Calculated properties

1. α-cristobalite SiO2(101) with 2.4 OSiMe3 and 2.4 OH per nm², band of the rock of CH3 bonded to Si (mixed with the antisymmetric Si-C stretch of CH3 bonded to Si; motion of the slab's own bonds; the 3rd highest in wavenumber of 3 such; 12 modes per cell), 1.6 nm² cell: r2SCAN+rVV10 (remark: such values missed their lab check in r2SCAN+rVV10; one of several forms of this termination; less sure, as it couples to atoms that were held) lowest harmonic frequency in the band 670 1/cm, ω_harm (highest mode of the band) 714 1/cm